First-principles data

At the rev-vdW-DF2 level, the reaction MoCl4* + B* → MoCl3* + BCl* on Mo(321) (remark: a lower path, on which other bonds change too, may exist; a reactant or product has no intact minimum) shows a Mo–Cl distance in the transition state, breaking bond of 3.39 angstrom, a Cl-B bond length in the transition state (forming bond) of 1.89 angstrom, a TS imaginary mode frequency with a frozen slab (absolute value) of 36 cm-1, a Bader charge on the adsorbate in the transition state (net) of -1.95 e and a ZPVE correction to the forward barrier height of 0.00 eV.
At the rev-vdW-DF2 level, MoCl4(a) + H(a) → MoCl3(a) + HCl(a) on Mo3Si(110) (Si-terminated) (remark: the saddle is only one stage's, and another may be higher; DFT didn't follow the whole path) shows a Mo–Cl distance in the transition state, breaking bond of 2.62 angstrom, a Cl-H bond length in the transition state (forming bond) of 1.52 angstrom, a TS imaginary mode frequency with a frozen slab (absolute value) of 783 cm-1, a Bader charge on the adsorbate in the transition state (net) of -1.11 e and a ZPVE correction to the forward barrier height of -0.11 eV.
At the rev-vdW-DF2 level, the dissociation of MoCl5* into MoCl4* and Cl* on Si-terminated hexagonal MoSi2(10-11) (remark: the surface itself rearranges; it probably has a faster way to split) shows a Mo–Cl distance in the transition state, breaking bond of 3.23 angstrom, a TS imaginary mode frequency with a frozen slab (absolute value) of 98 cm-1, a Bader charge on the adsorbate in the transition state (net) of -1.79 e and a ZPVE correction to the forward barrier height of -0.02 eV.
According to rev-vdW-DF2, MoO(NH3)Cl2* dissociation to MoO(NH3)Cl* and Cl* on the Mo/N termination of β-Mo2N(001) has a Mo–Cl distance in the transition state, breaking bond of 3.35 angstrom, a TS imaginary mode frequency with a frozen slab (absolute value) of 41 cm-1, a Bader charge on the adsorbate in the transition state (net) of -1.07 e and a ZPVE correction to the forward barrier height of -0.01 eV.
According to rev-vdW-DF2, the surface step MoOCl4* + SiH3* → MoOCl3* + SiH3Cl* on the silicon-terminated (110) face of Mo5Si3 (remark: further bonds break past the saddle) has a Mo–Cl distance in the transition state, breaking bond of 3.54 angstrom, a Cl-Si bond length in the transition state (forming bond) of 2.57 angstrom, a TS imaginary mode frequency with a frozen slab (absolute value) of 48 cm-1, a Bader charge on the adsorbate in the transition state (net) of -2.33 e and a ZPVE correction to the forward barrier height of -0.01 eV.